1. VN [P-6m2], Sc on V's site: r²SCAN net Bader charge of scandium 1.64 e, local magnetic moment on Sc 0.13 μB, relaxation volume 5.6 Å^3, closest Sc-N contact 2.13 Å, closest Sc-V contact 2.65 Å
2. amorphous In-Ga oxide (In:Ga = 2:1), O atom (neighbours Ga at 2.00 Å (which has 4 O), Ga at 2.01 Å (6 O), In at 2.18 Å (5 O), In at 2.22 Å (5 O); 2.34 Å from the defect) at interstitial H (charge -1; as H on metal; nearest metals Ga at 1.8 Å, In at 1.9 Å, Ga at 2.5 Å, Ga at 2.9 Å and Ga at 3.1 Å): LAK ΔSCF on r2SCAN geometries (remark: not checked against measurements; a learned potential made the glass; usually not the lowest form at this charge; without the cell's charged background, about 0.2 eV higher per unit of positive charge) O 1s core-level shift (CLS) from the mean O binding energy in the pristine film -0.24 eV
3. (101)-oriented alpha-cristobalite SiO₂ with 4.9 Q3 Si-OH surface sites per nm², band of the O-H stretch of weakly hydrogen-bonded OH bonded to Si (the higher in wavenumber of 2 such; 2 modes per cell) at the reacting site before the step O-H* + BCl3 → O-BCl2* + HCl, simulation cell of 1.6 nm²: GGA-PBEsol (remark: such values missed their lab check in r2SCAN+rVV10) harmonic vibrational frequency (intensity-weighted average) 3588 cm^-1
4. bare tetragonal SrTiO3(001), TiO2-ended, ordered monolayer of the phosphonic acid C8H19O3P (R-PO(OH)2 → RPO3H* + H*, R = octyl, H* on a surface anion): r2SCAN+rVV10 on rev-vdW-DF2 geometries (remark: this kind of calculation missed its lab check; at one density or more, a proton has passed between the heads, so the equation gives their average form) most stable coverage by energy per molecule (among 2.2, 3.3 and 4.95) 3.30 molecules/nm²
5. reaction Ni(CH2CHCH2)(Cp)* → Ni(cyclo[CCHCHCHCH])(CH2CHCH2)* + H* on Ni/Si-terminated NiSi(111) precovered with 1.7 CH2CHCH2 per nm², A = 1.16 nm²: r2SCAN+rVV10//rev-vdW-DF2 (remark: the same calculation in rev-vdW-DF2 missed its lab check on clean surfaces' barriers; the barrier may be far too high, as the path may not begin at the reactant's lowest pose; it binds differently on the clean surface) ΔΔE_TS (covered − clean, each vs. gas phase) -0.15 eV
6. monoclinic HfO₂, (Cuᵢ + Al_Hf) complex, charge -1, spin 1/2, about C1 symmetry, nucleus: O with 4 Hf at 2.13 to 2.28 Å, 3.04 Å from the atom with the most spin: PBEsol on HSE06 geometries (remark: this charge is never the stable one) ¹⁷O A_iso -7.73 MHz, uniaxial hyperfine constant b of the oxygen-17 nucleus (A∥ = a + 2b) -6.29 MHz, electric quadrupole interaction constant eQV_zz/h of O-17 -0.31 MHz, atomic spin population (Voronoi partitioning) 0.061 electrons
7. Mo [Im3̄m], C_i-N_i defect pair, 108-site cell, d(C–N) = 2.51 Å, 1 host neighbor in common, CN(C–Mo) = 6, CN(N–Mo) = 4: r²SCAN (remark: not checked against measurements; the interaction reaches far, so further shells and periodic images may matter) Eb (positive if bound) -0.619 eV
8. AlN(101̄0) with all top-layer Al and N atoms singly terminated by OH and H, respectively, etch step *Al + *NH + HF(g) + HF(g) → *Al-F + *NH-H + HF(g) (HF splitting its H-F bond over Al and NH, with a second HF as the proton's relay), in-plane cell area of 0.93 nm²: HSE06-D3(BJ)//r2SCAN+rVV10 (remark: not checked against measurements; a higher saddle may lie on the way; other bonds change too; the saddle covers only a later part of the step; the saddle covers only part of the step; the surface is metastable, as it has a lower form) ΔE‡_rev (adsorbed products → TS) 0.02 eV
9. c-Si, (In_Si + In_Si) complex, μ_tot(q = 0) = 0 μB, μ_tot(q = -1) = 1 μB: HSE06 + one-dimensional multiphonon theory (remark: from an extrapolated curve; such values missed their lab check badly, and real capture can be far faster) direct multiphonon electron capture cross-section at room temperature, charge state 0 7.4e-17 cm², direct multiphonon electron capture cross-section at 150 K, charge state 0 6.8e-17 cm², direct multiphonon electron capture cross-section at 450 K, charge state 0 6.8e-17 cm², electron capture coefficient Cn at room temperature by direct multiphonon capture, initial charge state 0 1.5e-09 cm³/s, Ea of the electron capture cross section around 300 K, defect initially in charge state 0 0.00 eV
10. intermediate in the aqueous cleavage of the Si-O bond of Si(OH)3-OTi(OH)3 (a cluster model of a silicate of Ti) by H3PO4, 3 further explicit waters, etchant at 1 mol/L, associative path; at this point: adduct: ωB97M-V/SMD//B3LYP-D4 WBI of the Si–O bond to the leaving group 0.64, IAO charge on the central Si atom 1.86 e, q_IAO(leaving O) -0.81 e
11. Li+Ta co-substituted rocksalt AlN (cation-site fractions: 4.17% Li, 4.17% Ta), σ = 0, single SQS configuration, Al₄₄Li₂Ta₂N₄₈: r2SCAN+rVV10 average Bader charge per Al atom 2.54 e, average Bader charge per Ta atom 2.67 e, average Bader charge per Li atom 0.88 e, average Bader charge per N atom -2.48 e
12. Cd adatom on free-standing h-BN monolayer with one 90°-rotated bond (Stone-Wales defect), relaxed adsorption geometry, approach from above, periodic sheet of 72 atoms: HSE06+rVV10 on r2SCAN+rVV10 geometries (remark: the atom heals the defect) highest occupied level relative to vacuum on the atom side -5.83 eV, absolute LUMO level on the vacuum scale, atom side -1.13 eV